DFT results

five-coordinate site of GaF3(01-12), reaction Ga(acac)* + F* + Hacac(g) → Ga(acac)2* + HF(g) at a top Ga atom (originally bonded to 5 F), lateral cell area of 2.01 nm² by rev-vdW-DF2//r²SCAN+rVV10 (remark: not checked against measurements; a state may be metastable) -> ΔE of ligand uptake 0.37 eV
substitutional P at the Ti site 5.1 Å below the Si/Ti-terminated Ti5Si3(0001) surface, P displaced from the lattice site after relaxation by r²SCAN+rVV10 on rescaled rev-vdW-DF2 geometries (remark: the same calculation in rev-vdW-DF2 missed its lab check on pure metals; the slab may have a lower magnetic state) -> P-on-Ti defect formation energy E_f (chemical potentials: gas-phase PH3 − 3/2 H2 for P, elemental solid for Ti) 1.17 eV
gaseous Co(CO)(NO)(PF3)⁺, doublet, cation of: carbonyl(nitrosyl)(trifluorophosphine)cobalt by ωB97X-D3(BJ) -> d(Co–C) 1.958 angstrom, d(Co–N) 1.791 angstrom, d(Co–P) 2.277 angstrom, bond angle ∠(C–Co–N) 133 degrees, bond angle ∠(C–Co–P) 102 degrees, bond angle ∠(N–Co–P) 125 degrees
AlEt3 adsorbed on Ru(0001), with a full layer of H in fcc hollows, molecular adsorption, coverage 0.99 nm⁻² by r²SCAN+rVV10 -> surface distortion energy 0.01 eV, adsorbate distortion energy 0.09 eV, interaction term of the adsorption energy, with adsorbate and surface in their deformed geometries -0.96 eV, change in nonlocal dispersion energy on adsorption -0.65 eV